Calculated properties

LAK with a full core hole on r2SCAN geometries run on reduced-density amorphous InGaZnO4 (ρ = 5.53 g cm⁻³), O atom (neighbours Ga at 1.88 Å (which has 4 O), In at 2.12 Å (5 O), In at 2.18 Å (5 O); 2.89 Å from the defect) at an O vacancy (charge +2; the missing O was bonded to 3 In; nearest metals In at 2.3 Å, In at 2.4 Å, In at 3.0 Å, Ga at 3.5 Å and In at 3.6 Å), broadened by 1 eV, energy scale aligned to the experimental peak of ZnO (remark: such values missed their lab check; a learned potential made the glass; includes a lasting rearrangement of the glass) finished: O K-edge absorption onset at a cross section of 0.25 Mb = 531.09 eV, centre of gravity of the oxygen K-edge X-ray absorption spectrum over 528–548 eV = 538.12 eV, O K-edge XANES peak energy (peak 1 of 2) = 532.7 eV, O K-edge XAS peak position (peak 2 of 2) = 538.3 eV